DFT results

titanium molybdenum rhenium sulfide (TiMoReS<sub>6</sub>) (Cm), at 1.5 GPa by HSE06+D3(BJ) → calculated band-gap energy 0.0 eV
Al-Ga compound AlGa<sub>2</sub> (Fd-3m) by hybrid DFT (HSE06) → calculated band-gap energy 0.0 eV
S4 Te2 Zr3 (P-3m1) by r2SCAN+rVV10 → calculated band-gap energy 0.0 eV
cesium strontium fluoride (Cs<sub>2</sub>SrF<sub>4</sub>) (I4/mmm), +1% biaxial strain in the (001) plane, other dimensions held by hybrid DFT (HSE06) → calculated band-gap energy 7.5 eV